At the PBE+U level, FeV₇O₁₂F₄ (Amm2) shows a theoretical gap between filled and empty bands at the mesh's k-points, which can be wider than the band gap (0 if under 0.1 eV) of 0.00 eV.